crystal & case & theory & adsorbate net charge from Bader charge analysis [e] & adsorption-induced work function change [eV] & highest-frequency harmonic mode of the adsorbate [cm-1] \\
\hline
SiH4 on Si-terminated NiSi2(111) with 7.8 Cl atoms per nm² preadsorbed & lateral cell area: 1.15 nm² & rev-vdW-DF2 & 0.01 & 0.00 & 2181 \\